Simulation summary

Compound	Symmetry	Case	Theory	Remark	Atomic volume [Å³ per atom]
Nb3Co2Cu	P-3m1, trigonal	uniaxial strain ε = -1% along [11-20]	MACE-MPA-0 (machine-learned potential)	-	14.5
tetragonal Mn3Ge	-	-	DFT-LDA	not the ground state; doubtful	11.1